Relaxed structures from a DFT study of a neutral N atom on Si's site in H-covered 4H-SiC(11-20)

They can include metastable forms and reference structures, such as a clean host or a free molecule. Learned potentials proposed many of the starting structures, and made any amorphous part.

A slab (C64H32NSi63, net moment 1 μB), relaxed in r2SCAN+rVV10 with the first 32 atoms held:
160
Lattice="10.6518 0 0 0 10.0684 0 0 0 25" pbc="T T F"
H 2.848 2.021 6
H 8.174 2.021 6
H 1.073 4.538 6
H 6.399 4.538 6
H 4.253 7.055 6
H 9.579 7.055 6
H 0.702 9.572 6
H 6.028 9.572 6
H 0.509 2.25 6.335
H 5.835 2.25 6.335
H 4.06 4.767 6.335
H 9.386 4.767 6.335
H 1.266 7.284 6.335
H 6.592 7.284 6.335
H 3.041 9.801 6.335
H 8.367 9.801 6.335
Si 0 0 7.217
Si 5.326 0 7.217
C 0 1.89 7.217
C 5.326 1.89 7.217
Si 3.551 2.517 7.217
Si 8.877 2.517 7.217
C 3.551 4.407 7.217
C 8.877 4.407 7.217
Si 1.775 5.034 7.217
Si 7.101 5.034 7.217
C 1.775 6.924 7.217
C 7.101 6.924 7.217
Si 3.551 7.551 7.217
Si 8.877 7.551 7.217
C 3.551 9.441 7.217
C 8.877 9.441 7.217
Si 2.656 0.004 8.746
Si 7.981 0.004 8.736
C 7.99 1.894 8.739
Si 0.898 2.522 8.739
Si 6.216 2.519 8.739
C 0.89 4.402 8.739
C 6.213 4.399 8.738
Si 4.447 5.039 8.737
Si 9.772 5.039 8.735
C 4.436 6.934 8.745
C 9.766 6.928 8.738
Si 0.882 7.557 8.734
Si 6.209 7.555 8.737
C 0.887 9.436 8.74
C 6.21 9.435 8.741
C 2.668 1.895 8.78
Si 0.003 0.003 10.273
C 0.018 1.894 10.271
C 5.33 1.889 10.274
Si 3.57 2.533 10.331
Si 8.889 2.517 10.269
C 3.546 4.404 10.263
C 8.874 4.404 10.265
Si 1.771 5.038 10.271
Si 7.098 5.027 10.27
C 1.772 6.93 10.268
C 7.101 6.917 10.265
Si 3.543 7.549 10.286
Si 8.873 7.554 10.27
C 8.88 9.438 10.266
C 3.544 9.456 10.29
Si 5.325 10.066 10.277
Si 2.684 0.041 11.849
C 8.005 1.887 11.787
Si 0.867 2.54 11.821
Si 6.225 2.499 11.808
C 0.862 4.417 11.797
C 6.209 4.386 11.803
Si 4.422 4.96 11.814
Si 9.748 5.044 11.802
C 4.427 6.877 11.818
C 9.765 6.937 11.804
Si 6.209 7.525 11.803
Si 0.891 7.561 11.803
C 6.215 9.407 11.792
C 0.902 9.459 11.809
Si 7.985 10.063 11.8
C 2.684 2.002 11.982
Si 10.642 0.01 13.333
C 5.501 1.817 13.334
C 10.626 1.901 13.331
Si 8.86 2.514 13.336
N 3.251 2.626 13.319
C 3.46 4.205 13.328
C 8.866 4.404 13.338
Si 1.739 5.022 13.333
Si 7.092 5.023 13.335
C 1.779 6.92 13.335
C 7.104 6.913 13.336
Si 3.552 7.538 13.331
Si 8.872 7.554 13.337
C 3.578 9.427 13.328
C 8.873 9.437 13.337
Si 5.355 10.062 13.333
C 2.687 2.005 14.652
Si 2.684 0.042 14.804
Si 0.867 2.542 14.839
Si 4.423 4.962 14.848
C 4.428 6.877 14.843
C 8.008 1.888 14.886
Si 6.23 2.499 14.858
C 0.86 4.418 14.871
C 6.21 4.387 14.867
Si 9.746 5.046 14.874
C 9.763 6.939 14.873
Si 6.21 7.525 14.868
Si 0.889 7.563 14.867
C 6.218 9.406 14.874
C 0.902 9.461 14.857
Si 7.986 10.064 14.874
Si 3.573 2.538 16.284
Si 0.001 0.006 16.396
C 0.013 1.894 16.393
C 5.326 1.886 16.386
Si 8.89 2.523 16.406
C 3.541 4.404 16.396
C 8.87 4.405 16.414
Si 1.772 5.042 16.395
Si 7.097 5.028 16.405
C 1.774 6.93 16.402
C 7.103 6.915 16.41
Si 3.54 7.552 16.371
Si 8.87 7.558 16.408
C 3.551 9.45 16.36
C 8.883 9.438 16.411
Si 5.325 10.066 16.387
C 2.648 1.885 17.784
Si 2.665 0.021 17.882
Si 7.984 0.015 17.93
C 7.97 1.889 17.911
Si 0.912 2.531 17.899
Si 6.208 2.519 17.915
C 0.863 4.391 17.9
C 6.173 4.381 17.904
Si 4.433 5.051 17.917
Si 9.767 5.051 17.934
C 4.447 6.928 17.889
C 9.784 6.923 17.915
Si 0.884 7.563 17.926
Si 6.202 7.559 17.922
C 0.923 9.424 17.895
C 6.237 9.422 17.899
H 3.225 2.279 18.631
H 8.462 2.26 18.818
H 1.378 4.735 18.806
H 6.685 4.726 18.812
H 3.933 7.298 18.784
H 9.278 7.294 18.815
H 0.42 9.78 18.804
H 5.725 9.769 18.806
H 3.365 9.667 19.13
H 0.262 2.043 19.153
H 5.52 2.043 19.153
H 3.737 4.597 19.157
H 9.086 4.585 19.177
H 1.577 7.095 19.164
H 6.878 7.088 19.168
H 8.666 9.62 19.174

A slab (C64H32NSi63, net moment 1 μB), relaxed in r2SCAN+rVV10 with the first 32 atoms held:
160
Lattice="10.6518 0 0 0 10.0684 0 0 0 25" pbc="T T F"
H 2.848 2.021 6
H 8.174 2.021 6
H 1.073 4.538 6
H 6.399 4.538 6
H 4.253 7.055 6
H 9.579 7.055 6
H 0.702 9.572 6
H 6.028 9.572 6
H 0.509 2.25 6.335
H 5.835 2.25 6.335
H 4.06 4.767 6.335
H 9.386 4.767 6.335
H 1.266 7.284 6.335
H 6.592 7.284 6.335
H 3.041 9.801 6.335
H 8.367 9.801 6.335
Si 0 0 7.217
Si 5.326 0 7.217
C 0 1.89 7.217
C 5.326 1.89 7.217
Si 3.551 2.517 7.217
Si 8.877 2.517 7.217
C 3.551 4.407 7.217
C 8.877 4.407 7.217
Si 1.775 5.034 7.217
Si 7.101 5.034 7.217
C 1.775 6.924 7.217
C 7.101 6.924 7.217
Si 3.551 7.551 7.217
Si 8.877 7.551 7.217
C 3.551 9.441 7.217
C 8.877 9.441 7.217
Si 2.649 0.001 8.745
Si 7.981 0.002 8.741
C 8.001 1.893 8.746
Si 0.893 2.518 8.746
Si 6.228 2.523 8.729
C 0.889 4.398 8.742
C 6.218 4.404 8.738
Si 4.449 5.045 8.73
Si 9.773 5.035 8.739
C 4.436 6.936 8.745
C 9.761 6.926 8.743
Si 0.879 7.552 8.739
Si 6.208 7.558 8.738
C 0.88 9.433 8.746
C 6.208 9.437 8.743
C 2.66 1.892 8.752
C 5.329 1.895 10.246
Si 5.313 0.003 10.272
C 0.037 1.884 10.305
Si 3.572 2.533 10.271
Si 8.888 2.511 10.292
C 3.553 4.409 10.251
C 8.88 4.399 10.272
Si 1.774 5.028 10.276
Si 7.107 5.038 10.269
C 1.768 6.921 10.274
C 7.094 6.932 10.276
Si 3.537 7.555 10.284
Si 8.871 7.55 10.281
C 8.868 9.437 10.28
C 3.535 9.453 10.292
Si 0 10.06 10.29
C 7.959 1.881 11.81
Si 6.187 2.526 11.78
C 0.875 4.387 11.807
C 6.213 4.403 11.789
Si 4.44 5.009 11.786
Si 9.755 5.023 11.816
C 4.419 6.908 11.816
C 9.758 6.92 11.815
Si 0.891 7.531 11.821
Si 6.193 7.547 11.816
C 0.893 9.439 11.825
C 6.178 9.446 11.82
Si 7.962 10.057 11.816
Si 2.677 0.027 11.862
C 2.799 1.987 11.926
Si 0.92 2.515 11.87
N 3.676 2.608 13.088
Si 5.238 0.02 13.341
C 5.121 1.981 13.264
Si 8.84 2.494 13.346
C 3.572 4.183 13.27
C 8.851 4.381 13.342
Si 1.774 4.935 13.348
Si 7.078 5.014 13.342
C 7.077 6.908 13.344
C 8.845 9.415 13.347
C 10.619 1.867 13.358
C 1.775 6.853 13.351
Si 3.524 7.516 13.352
Si 8.855 7.529 13.351
C 3.507 9.406 13.375
Si 10.625 10.042 13.358
C 7.894 1.864 14.85
Si 0.841 2.469 14.91
Si 6.101 2.502 14.863
C 0.856 4.356 14.883
C 6.182 4.374 14.875
Si 4.398 4.929 14.867
Si 9.735 4.998 14.883
C 4.392 6.848 14.865
C 9.73 6.888 14.883
Si 0.857 7.493 14.886
Si 6.163 7.518 14.871
C 0.841 9.375 14.883
C 6.151 9.426 14.865
Si 2.608 10.032 14.917
Si 7.933 10.039 14.875
C 2.522 1.784 15.06
C 10.56 1.846 16.429
C 5.262 1.853 16.417
Si 8.799 2.484 16.408
C 3.509 4.349 16.421
C 8.83 4.366 16.413
Si 1.742 4.983 16.421
Si 7.064 5.005 16.413
C 1.738 6.871 16.427
C 7.057 6.896 16.41
Si 3.506 7.494 16.417
Si 8.828 7.521 16.412
C 3.511 9.371 16.435
C 8.821 9.401 16.415
Si 5.266 10.033 16.418
Si 10.594 10.026 16.414
Si 3.489 2.467 16.452
C 7.903 1.847 17.921
Si 0.828 2.468 17.95
Si 6.159 2.486 17.936
C 0.814 4.334 17.918
C 6.148 4.348 17.912
Si 4.403 5.002 17.941
Si 9.724 5.004 17.94
C 4.418 6.869 17.925
C 9.734 6.877 17.92
Si 0.836 7.513 17.941
Si 6.164 7.52 17.938
C 0.861 9.374 17.916
C 6.19 9.381 17.917
Si 7.932 10.046 17.942
C 2.592 1.837 17.981
Si 2.61 10.03 17.956
H 8.425 2.224 18.808
H 1.327 4.679 18.826
H 6.661 4.691 18.819
H 3.904 7.245 18.816
H 9.229 7.246 18.821
H 0.348 9.72 18.823
H 5.673 9.728 18.822
H 3.061 2.193 18.905
H 0.126 2.018 19.19
H 5.457 2.027 19.172
H 3.714 4.532 19.178
H 9.033 4.541 19.179
H 1.519 7.045 19.185
H 6.864 7.05 19.171
H 3.281 9.545 19.199
H 8.626 9.585 19.179

A slab (C64H32NSi63, net moment 1 μB), relaxed in r2SCAN+rVV10 with the first 32 atoms held:
160
Lattice="10.6518 0 0 0 10.0684 0 0 0 25" pbc="T T F"
H 2.848 2.021 6
H 8.174 2.021 6
H 1.073 4.538 6
H 6.399 4.538 6
H 4.253 7.055 6
H 9.579 7.055 6
H 0.702 9.572 6
H 6.028 9.572 6
H 0.509 2.25 6.335
H 5.835 2.25 6.335
H 4.06 4.767 6.335
H 9.386 4.767 6.335
H 1.266 7.284 6.335
H 6.592 7.284 6.335
H 3.041 9.801 6.335
H 8.367 9.801 6.335
Si 0 0 7.217
Si 5.326 0 7.217
C 0 1.89 7.217
C 5.326 1.89 7.217
Si 3.551 2.517 7.217
Si 8.877 2.517 7.217
C 3.551 4.407 7.217
C 8.877 4.407 7.217
Si 1.775 5.034 7.217
Si 7.101 5.034 7.217
C 1.775 6.924 7.217
C 7.101 6.924 7.217
Si 3.551 7.551 7.217
Si 8.877 7.551 7.217
C 3.551 9.441 7.217
C 8.877 9.441 7.217
Si 2.65 0.011 8.73
Si 7.975 0.002 8.733
C 2.659 1.907 8.736
C 7.981 1.892 8.734
Si 0.892 2.524 8.737
Si 6.214 2.514 8.733
C 6.211 4.394 8.73
Si 9.768 5.041 8.749
C 4.438 6.926 8.738
C 9.765 6.928 8.739
Si 0.884 7.552 8.736
Si 6.204 7.554 8.733
C 0.882 9.435 8.738
C 6.208 9.43 8.735
C 0.919 4.404 8.765
Si 4.46 5.042 8.781
Si 10.64 0 10.265
C 5.321 1.868 10.256
C 10.638 1.895 10.261
Si 3.558 2.488 10.282
Si 8.863 2.521 10.267
C 8.829 4.406 10.279
Si 1.82 5.043 10.315
Si 7.027 5.043 10.277
C 1.779 6.927 10.266
C 7.091 6.926 10.264
Si 8.865 7.55 10.267
Si 3.551 7.558 10.272
C 3.537 9.45 10.251
C 8.867 9.438 10.264
Si 5.316 10.054 10.266
C 3.653 4.38 10.436
Si 7.981 0.006 11.797
C 2.646 1.87 11.792
C 7.973 1.903 11.795
Si 0.878 2.511 11.792
Si 6.182 2.487 11.794
C 0.87 4.399 11.788
C 5.992 4.38 11.788
N 4.435 4.692 11.782
Si 9.744 5.037 11.791
C 9.761 6.927 11.795
C 4.437 7.1 11.793
Si 0.885 7.552 11.794
Si 6.199 7.558 11.794
C 0.877 9.435 11.796
C 6.22 9.448 11.797
Si 2.654 10.055 11.795
C 3.656 4.383 13.125
Si 10.643 0 13.329
C 5.321 1.869 13.334
C 10.637 1.895 13.325
Si 3.556 2.488 13.302
Si 8.86 2.519 13.324
C 8.826 4.405 13.3
Si 1.818 5.043 13.261
Si 7.026 5.042 13.304
C 1.78 6.928 13.321
C 7.093 6.927 13.324
Si 8.868 7.549 13.325
Si 3.553 7.56 13.315
C 8.869 9.438 13.33
C 3.539 9.45 13.339
Si 5.32 10.054 13.33
C 2.658 1.905 14.849
Si 0.886 2.522 14.848
C 0.912 4.408 14.811
Si 4.461 5.046 14.77
Si 9.76 5.04 14.829
C 4.439 6.931 14.848
Si 2.656 0.009 14.861
Si 7.983 0 14.865
C 7.984 1.893 14.863
Si 6.21 2.511 14.859
C 6.214 4.399 14.854
C 9.763 6.93 14.856
Si 0.887 7.551 14.854
Si 6.21 7.553 14.858
C 0.883 9.44 14.861
C 6.211 9.435 14.866
C 3.55 4.406 16.309
Si 5.317 0.001 16.396
Si 10.645 0.005 16.394
C 5.319 1.89 16.395
C 10.65 1.896 16.39
Si 3.554 2.527 16.371
Si 8.882 2.524 16.39
C 8.888 4.405 16.38
Si 1.783 5.042 16.355
Si 7.114 5.039 16.38
C 1.778 6.928 16.389
C 7.105 6.925 16.394
Si 3.545 7.558 16.38
Si 8.873 7.558 16.392
C 3.547 9.441 16.397
C 8.875 9.44 16.402
Si 2.659 0.022 17.919
Si 7.982 0.016 17.924
C 2.649 1.897 17.888
C 7.97 1.89 17.9
Si 0.898 2.533 17.906
Si 6.217 2.526 17.912
C 0.875 4.393 17.866
C 6.186 4.386 17.873
Si 4.441 5.047 17.851
Si 9.78 5.051 17.903
C 4.455 6.916 17.884
C 9.786 6.922 17.898
Si 0.886 7.561 17.912
Si 6.206 7.557 17.914
C 0.914 9.426 17.896
C 6.237 9.42 17.899
H 3.159 2.267 18.785
H 8.474 2.261 18.8
H 1.393 4.75 18.766
H 6.674 4.748 18.788
H 3.941 7.262 18.788
H 9.278 7.286 18.799
H 0.4 9.768 18.804
H 5.723 9.764 18.807
H 3.719 4.556 19.059
H 9.098 4.575 19.142
H 0.21 2.074 19.151
H 5.53 2.066 19.156
H 1.576 7.091 19.151
H 6.889 7.085 19.156
H 3.345 9.634 19.163
H 8.668 9.624 19.167

A slab (C64H32NSi63, net moment 1 μB), relaxed in r2SCAN+rVV10 with the first 32 atoms held:
160
Lattice="10.6518 0 0 0 10.0684 0 0 0 25" pbc="T T F"
H 2.848 2.021 6
H 8.174 2.021 6
H 1.073 4.538 6
H 6.399 4.538 6
H 4.253 7.055 6
H 9.579 7.055 6
H 0.702 9.572 6
H 6.028 9.572 6
H 0.509 2.25 6.335
H 5.835 2.25 6.335
H 4.06 4.767 6.335
H 9.386 4.767 6.335
H 1.266 7.284 6.335
H 6.592 7.284 6.335
H 3.041 9.801 6.335
H 8.367 9.801 6.335
Si 0 0 7.217
Si 5.326 0 7.217
C 0 1.89 7.217
C 5.326 1.89 7.217
Si 3.551 2.517 7.217
Si 8.877 2.517 7.217
C 3.551 4.407 7.217
C 8.877 4.407 7.217
Si 1.775 5.034 7.217
Si 7.101 5.034 7.217
C 1.775 6.924 7.217
C 7.101 6.924 7.217
Si 3.551 7.551 7.217
Si 8.877 7.551 7.217
C 3.551 9.441 7.217
C 8.877 9.441 7.217
Si 7.972 0.001 8.736
C 7.977 1.889 8.735
Si 6.21 2.514 8.736
C 6.216 4.393 8.723
Si 4.465 5.045 8.731
Si 9.78 5.034 8.75
C 4.444 6.925 8.72
C 9.765 6.926 8.741
Si 0.881 7.551 8.74
Si 6.207 7.559 8.729
C 0.881 9.436 8.746
C 6.203 9.434 8.74
Si 2.655 0.003 8.75
C 2.67 1.92 8.767
Si 0.889 2.519 8.751
C 0.926 4.4 8.772
Si 7.08 5.04 10.247
C 7.102 6.921 10.25
C 5.306 1.872 10.264
C 10.626 1.882 10.273
Si 3.564 2.542 10.327
Si 8.849 2.509 10.277
C 8.853 4.393 10.271
Si 1.812 5.041 10.338
C 1.763 6.922 10.279
Si 3.545 7.503 10.254
Si 8.867 7.547 10.273
C 3.54 9.398 10.28
C 8.852 9.436 10.274
Si 5.303 10.048 10.274
Si 10.629 10.06 10.279
C 3.687 4.492 10.381
N 4.575 5.119 11.53
C 6.013 4.486 11.727
C 4.461 6.697 11.727
C 2.636 1.862 11.816
C 7.917 1.905 11.802
Si 0.858 2.491 11.816
Si 6.12 2.534 11.806
C 0.856 4.377 11.819
Si 9.727 5.015 11.812
C 9.736 6.908 11.81
Si 0.862 7.528 11.818
Si 6.2 7.495 11.786
C 0.858 9.415 11.811
C 6.169 9.39 11.802
Si 2.64 10.028 11.811
Si 7.939 10.055 11.808
C 5.272 1.854 13.342
C 10.598 1.864 13.342
Si 8.817 2.493 13.344
C 8.781 4.38 13.32
Si 6.981 5.025 13.328
C 1.732 6.873 13.346
C 7.057 6.906 13.345
Si 3.53 7.403 13.321
Si 8.835 7.523 13.345
C 3.527 9.336 13.321
C 8.83 9.414 13.341
Si 5.282 10.019 13.34
Si 10.609 10.038 13.345
Si 3.496 2.478 13.37
Si 1.72 4.982 13.371
C 3.407 4.299 13.518
C 2.605 1.813 14.893
C 7.936 1.858 14.88
Si 0.834 2.468 14.889
Si 6.159 2.476 14.881
C 0.799 4.356 14.897
C 6.152 4.361 14.88
Si 4.376 4.976 14.91
Si 9.682 4.996 14.882
C 4.399 6.866 14.889
C 9.712 6.889 14.88
Si 0.842 7.501 14.882
Si 6.163 7.514 14.885
C 0.837 9.386 14.877
C 6.166 9.4 14.881
Si 2.62 9.99 14.875
Si 7.94 10.034 14.883
C 5.268 1.845 16.42
C 10.591 1.841 16.424
Si 3.495 2.467 16.425
Si 8.825 2.48 16.419
C 8.809 4.361 16.424
Si 1.715 4.982 16.428
Si 7.043 4.993 16.417
C 1.727 6.873 16.421
C 7.053 6.882 16.419
Si 3.498 7.5 16.417
Si 8.82 7.514 16.417
C 3.504 9.379 16.421
C 8.826 9.395 16.42
Si 5.269 10.025 16.416
Si 10.597 10.022 16.416
C 3.486 4.349 16.464
C 2.588 1.83 17.934
C 7.915 1.842 17.926
Si 0.835 2.471 17.948
Si 6.162 2.479 17.942
C 0.795 4.334 17.931
C 6.129 4.341 17.923
Si 9.705 5.003 17.948
C 4.405 6.872 17.931
C 9.729 6.875 17.924
Si 0.831 7.507 17.941
Si 6.156 7.512 17.943
C 0.862 9.368 17.917
C 6.189 9.375 17.919
Si 2.606 10.027 17.944
Si 7.933 10.039 17.945
Si 4.383 4.999 17.977
H 3.094 2.201 18.833
H 8.423 2.213 18.824
H 1.307 4.681 18.839
H 6.657 4.685 18.823
H 9.223 7.249 18.822
H 3.897 7.258 18.823
H 0.349 9.718 18.823
H 5.674 9.724 18.824
H 0.143 1.997 19.184
H 5.472 2.007 19.18
H 9.008 4.546 19.185
H 3.722 4.552 19.239
H 1.519 7.038 19.181
H 6.851 7.043 19.179
H 3.295 9.559 19.182
H 8.622 9.574 19.183

A slab (C64H32NSi63, net moment 1 μB), relaxed in r2SCAN+rVV10 with the first 32 atoms held:
160
Lattice="10.6518 0 0 0 10.0684 0 0 0 25" pbc="T T F"
H 2.848 2.021 6
H 8.174 2.021 6
H 1.073 4.538 6
H 6.399 4.538 6
H 4.253 7.055 6
H 9.579 7.055 6
H 0.702 9.572 6
H 6.028 9.572 6
H 0.509 2.25 6.335
H 5.835 2.25 6.335
H 4.06 4.767 6.335
H 9.386 4.767 6.335
H 1.266 7.284 6.335
H 6.592 7.284 6.335
H 3.041 9.801 6.335
H 8.367 9.801 6.335
Si 0 0 7.217
Si 5.326 0 7.217
C 0 1.89 7.217
C 5.326 1.89 7.217
Si 3.551 2.517 7.217
Si 8.877 2.517 7.217
C 3.551 4.407 7.217
C 8.877 4.407 7.217
Si 1.775 5.034 7.217
Si 7.101 5.034 7.217
C 1.775 6.924 7.217
C 7.101 6.924 7.217
Si 3.551 7.551 7.217
Si 8.877 7.551 7.217
C 3.551 9.441 7.217
C 8.877 9.441 7.217
Si 2.654 0.006 8.741
Si 7.977 0.01 8.738
C 2.63 1.898 8.737
C 7.984 1.901 8.746
Si 0.868 2.527 8.745
Si 6.21 2.514 8.738
C 0.893 4.409 8.749
C 6.225 4.396 8.749
Si 4.456 5.034 8.737
Si 9.776 5.048 8.738
C 4.445 6.923 8.737
C 9.765 6.942 8.749
Si 6.215 7.541 8.742
Si 0.888 7.562 8.741
C 0.88 9.442 8.749
C 6.22 9.416 8.737
C 5.243 1.832 10.126
Si 5.319 0.01 10.251
Si 10.645 0.015 10.284
C 10.612 1.908 10.306
Si 3.559 2.516 10.255
Si 8.822 2.549 10.298
C 3.571 4.403 10.274
C 8.898 4.421 10.282
Si 1.797 5.043 10.277
Si 7.115 4.979 10.296
C 1.789 6.932 10.273
C 7.105 6.894 10.292
Si 3.567 7.542 10.274
Si 8.875 7.564 10.288
C 3.551 9.423 10.274
C 8.863 9.471 10.291
Si 2.685 0.021 11.8
Si 7.951 0.066 11.818
C 2.681 1.914 11.802
Si 0.903 2.54 11.812
C 0.913 4.427 11.817
Si 4.487 4.983 11.812
Si 9.792 5.061 11.818
C 4.487 6.901 11.807
C 9.789 6.954 11.815
Si 0.915 7.575 11.807
Si 6.237 7.562 11.807
C 0.906 9.461 11.811
C 6.221 9.451 11.787
C 7.837 2.027 11.896
C 6.286 4.231 11.891
N 6.391 2.655 12.072
C 5.514 2.033 13.233
Si 0.024 0.034 13.342
Si 5.391 0.073 13.296
C 0.02 1.926 13.348
Si 3.634 2.561 13.288
Si 1.815 5.069 13.343
C 1.819 6.965 13.344
C 7.133 6.952 13.344
Si 3.603 7.578 13.337
Si 8.906 7.594 13.343
C 3.607 9.486 13.333
C 8.892 9.492 13.34
Si 8.901 2.572 13.381
C 3.588 4.434 13.353
C 8.926 4.449 13.373
Si 7.152 5.055 13.376
C 2.749 1.931 14.848
Si 2.713 0.038 14.868
Si 8.03 0.051 14.891
C 8.045 1.943 14.917
Si 0.947 2.556 14.868
Si 6.286 2.58 14.887
C 0.938 4.444 14.886
C 6.265 4.456 14.911
Si 4.486 5.075 14.886
Si 9.817 5.085 14.897
C 4.481 6.968 14.883
C 9.806 6.979 14.884
Si 0.932 7.596 14.88
Si 6.252 7.599 14.877
C 0.93 9.483 14.876
C 6.251 9.498 14.862
Si 0.045 0.047 16.416
Si 5.364 0.047 16.402
C 0.064 1.937 16.419
C 5.371 1.935 16.401
Si 3.608 2.566 16.401
Si 8.944 2.573 16.436
C 3.598 4.447 16.423
C 8.93 4.455 16.439
Si 1.83 5.08 16.419
Si 7.159 5.091 16.436
C 1.822 6.968 16.42
C 7.149 6.981 16.421
Si 3.59 7.599 16.415
Si 8.919 7.607 16.421
C 3.596 9.48 16.413
C 8.924 9.487 16.425
Si 2.709 0.059 17.937
Si 8.029 0.061 17.948
C 2.703 1.931 17.913
C 8.025 1.934 17.938
Si 0.953 2.57 17.942
Si 6.268 2.568 17.93
C 0.916 4.433 17.926
C 6.235 4.432 17.93
Si 4.49 5.093 17.948
C 4.501 6.966 17.925
C 9.83 6.971 17.931
Si 0.931 7.605 17.942
Si 6.251 7.611 17.941
C 0.964 9.467 17.918
C 6.281 9.473 17.91
Si 9.823 5.099 17.959
H 3.221 2.301 18.805
H 8.512 2.301 18.848
H 1.435 4.779 18.83
H 6.741 4.766 18.846
H 3.992 7.336 18.822
H 9.326 7.345 18.83
H 0.451 9.815 18.824
H 5.762 9.824 18.811
H 0.265 2.095 19.18
H 5.567 2.088 19.159
H 3.8 4.631 19.187
H 9.139 4.636 19.202
H 1.622 7.136 19.181
H 6.941 7.145 19.182
H 3.398 9.664 19.178
H 8.709 9.658 19.19

A slab (C64H32NSi63, net moment 1 μB), relaxed in r2SCAN+rVV10 with the first 32 atoms held:
160
Lattice="10.6518 0 0 0 10.0684 0 0 0 25" pbc="T T F"
H 2.848 2.021 6
H 8.174 2.021 6
H 1.073 4.538 6
H 6.399 4.538 6
H 4.253 7.055 6
H 9.579 7.055 6
H 0.702 9.572 6
H 6.028 9.572 6
H 0.509 2.25 6.335
H 5.835 2.25 6.335
H 4.06 4.767 6.335
H 9.386 4.767 6.335
H 1.266 7.284 6.335
H 6.592 7.284 6.335
H 3.041 9.801 6.335
H 8.367 9.801 6.335
Si 0 0 7.217
Si 5.326 0 7.217
C 0 1.89 7.217
C 5.326 1.89 7.217
Si 3.551 2.517 7.217
Si 8.877 2.517 7.217
C 3.551 4.407 7.217
C 8.877 4.407 7.217
Si 1.775 5.034 7.217
Si 7.101 5.034 7.217
C 1.775 6.924 7.217
C 7.101 6.924 7.217
Si 3.551 7.551 7.217
Si 8.877 7.551 7.217
C 3.551 9.441 7.217
C 8.877 9.441 7.217
Si 7.971 0.004 8.733
C 7.985 1.893 8.719
Si 0.899 2.513 8.749
Si 6.232 2.533 8.732
C 0.892 4.396 8.741
C 6.213 4.403 8.725
Si 4.442 5.032 8.739
Si 9.776 5.04 8.732
C 4.434 6.923 8.741
C 9.76 6.932 8.744
Si 0.881 7.554 8.741
Si 6.2 7.556 8.742
C 0.879 9.435 8.747
Si 2.659 10.064 8.748
C 2.698 1.886 8.768
C 6.197 9.449 8.758
Si 8.85 2.527 10.247
Si 5.337 0.026 10.324
C 10.621 1.88 10.27
Si 3.583 2.517 10.332
C 3.539 4.389 10.269
C 8.877 4.403 10.253
Si 1.768 5.024 10.281
Si 7.105 5.009 10.252
C 1.769 6.92 10.276
C 7.082 6.907 10.276
Si 3.552 7.534 10.285
Si 8.854 7.549 10.281
C 3.554 9.441 10.285
C 8.839 9.446 10.282
Si 10.623 10.057 10.279
C 5.458 1.985 10.385
N 6.337 2.607 11.551
C 7.784 1.98 11.728
C 6.234 4.184 11.733
Si 7.9 0.02 11.804
C 2.63 1.868 11.819
Si 0.851 2.494 11.808
C 0.862 4.381 11.804
Si 4.437 4.936 11.811
Si 9.741 5.015 11.807
C 4.437 6.854 11.813
C 9.74 6.908 11.807
Si 0.865 7.529 11.813
Si 6.187 7.515 11.814
C 0.855 9.416 11.808
C 6.17 9.406 11.835
Si 2.635 10.043 11.82
C 10.557 1.863 13.314
Si 8.763 2.501 13.327
C 3.518 4.356 13.347
C 8.844 4.374 13.34
Si 7.06 4.928 13.329
Si 1.743 4.996 13.346
C 7.055 6.846 13.328
C 1.74 6.886 13.346
Si 3.52 7.493 13.348
Si 8.827 7.517 13.334
C 3.503 9.375 13.346
C 8.814 9.425 13.329
Si 10.597 10.037 13.338
Si 3.504 2.469 13.37
Si 5.271 10.03 13.375
C 5.186 1.783 13.513
C 2.575 1.851 14.89
C 7.928 1.856 14.881
Si 0.807 2.478 14.877
Si 6.149 2.463 14.903
C 6.171 4.35 14.88
C 0.84 4.367 14.875
Si 4.399 4.984 14.886
Si 9.72 5.003 14.882
C 4.396 6.876 14.888
C 9.715 6.898 14.875
Si 0.842 7.515 14.878
Si 6.172 7.489 14.882
C 0.831 9.401 14.875
C 6.173 9.371 14.892
Si 2.61 10.026 14.88
Si 7.933 10.031 14.884
C 10.585 1.85 16.419
Si 3.496 2.471 16.422
Si 8.822 2.481 16.416
C 3.503 4.355 16.421
C 8.831 4.363 16.418
Si 1.735 4.992 16.414
Si 7.062 4.988 16.416
C 1.73 6.883 16.416
C 7.061 6.873 16.421
Si 3.5 7.513 16.417
Si 8.823 7.517 16.415
C 3.5 9.394 16.42
C 8.825 9.398 16.42
Si 5.273 10.022 16.423
Si 10.593 10.03 16.414
C 5.268 1.843 16.46
C 2.585 1.842 17.931
C 7.918 1.845 17.928
Si 0.835 2.481 17.939
C 0.813 4.344 17.915
C 6.141 4.344 17.921
Si 4.395 5.003 17.944
Si 9.721 5.008 17.942
C 4.408 6.875 17.925
C 9.735 6.88 17.921
Si 0.835 7.517 17.938
Si 6.163 7.509 17.942
C 0.862 9.378 17.915
C 6.192 9.37 17.926
Si 2.606 10.039 17.944
Si 7.934 10.04 17.946
Si 6.166 2.481 17.97
H 3.092 2.212 18.829
H 8.439 2.211 18.821
H 1.329 4.689 18.821
H 6.654 4.703 18.823
H 3.903 7.247 18.825
H 9.227 7.251 18.819
H 0.347 9.725 18.821
H 5.68 9.716 18.834
H 0.138 2.017 19.176
H 5.503 2.033 19.233
H 3.707 4.538 19.184
H 9.033 4.544 19.182
H 1.525 7.049 19.177
H 6.852 7.035 19.18
H 3.292 9.572 19.184
H 8.627 9.576 19.183
